According to HSE, Li at an interstitial site (Li_{i}) in monoclinic hafnium dioxide [P21/c, #14] (remark: shallow levels aren't counted) has a highest stable charge of 1 e.